{"compound": "ordered CdSe0.4Te0.6", "space_group": "Imm2, No. 44", "method": "r2SCAN", "formation energy per atom [eV/atom]": -0.6}